[HSE06 hybrid DFT] Rb2Y2SnS6 (space group C2/m, no. 12): theoretical least direct gap = 2.72 eV, theoretical band gap with spin-orbit coupling = 2.37 eV, theoretical least direct gap with spin-orbit coupling = 2.70 eV
[HSE06 hybrid DFT] PdSeICl (space group P-1, no. 2): theoretical least direct gap = 1.55 eV, theoretical band gap with spin-orbit coupling = 1.36 eV, theoretical least direct gap with spin-orbit coupling = 1.56 eV
[HSE06 hybrid DFT] Ca2CuO2F2 (space group I4/mmm): theoretical least direct gap = 3.55 eV
[HSE06 hybrid DFT] B3AsO6 (space group C2, no. 5): theoretical least direct gap = 6.47 eV, theoretical band gap with spin-orbit coupling = 6.14 eV
[HSE06 hybrid DFT] sodium tetrafluoroaluminate (space group Cmcm, no. 63): theoretical least direct gap = 9.19 eV, theoretical band gap with spin-orbit coupling = 9.19 eV
[HSE06 hybrid DFT] TbBS3 (space group Pna2_1, no. 33) (remark: 4f levels left out): theoretical least direct gap = 3.37 eV
[HSE06 hybrid DFT] Ag3NbBr2Cl6 (space group C2/m, no. 12): theoretical least direct gap = 1.57 eV, theoretical band gap with spin-orbit coupling = 1.54 eV
[HSE06 hybrid DFT] NdMoO4Cl (space group Pbam, no. 55) (remark: 4f levels left out): theoretical least direct gap = 4.10 eV